organosilicate glass (SiCOH) with CH2 as a quarter of its bridges (modelled as Si32C16O48H32), reaction Si-C + HBr → Si-Br + H-C of one molecule with one Si-C bond, at one 1.85 Å bond picked as typical, with the attacked Si bonded to 2 O and 2 C, and the leaving C to 2 H and 2 Si at angles of 110°, 110° and 111° to the bond, in the product | r²SCAN+rVV10 (remark: the glass is a bond-switching model) | net charge on the attacked Si by Bader partitioning 3.01 e | Bader charge on the leaving C atom -0.80 e | Bader charge of the bromine from the molecule -0.69 e | Bader charge on the transferred H atom 0.08 e
glassy SiO_x at x = 1.5 (Si44O66 structural model), reaction Si-O + NH3 → Si-NH2 + H-O of one molecule with one Si-O bond, at one 1.63 Å bond picked for a low product, with the attacked Si bonded to 4 O, and the leaving O to 2 Si at an angle of 153° to the bond, in the product | r²SCAN+rVV10 (remark: the glass is a bond-switching model) | net charge on the attacked Si by Bader partitioning 3.24 e | Bader charge on the leaving O atom -1.48 e | Bader charge of the nitrogen from the molecule -1.62 e | Bader charge on the transferred H atom 0.66 e